derived from a search for surface states (r2SCAN+rVV10) predicts that orthorhombic neodymium sesquisulfide (remark: 4f levels left out) has a surface band gap as a percentage of the bulk gap at the semi-local level of 100 %.
derived from a search for surface states (r2SCAN+rVV10) predicts that Cu₂Al₂Te₃Se (C2) (remark: may differ on a face or cut of like energy) has a surface band gap as a percentage of the bulk gap at the semi-local level of 75 %.
derived from a search for surface states (r2SCAN) gives PbZrO3 (Pbam) (remark: may differ on a face or cut of like energy) a surface band gap as a percentage of the bulk gap at the semi-local level of 92 %.
derived from a search for surface states (r2SCAN) predicts that Ca₄In₆O₁₃ (Iba2) (remark: may differ on a face or cut of like energy) has a surface band gap as a percentage of the bulk gap at the semi-local level of 61 %.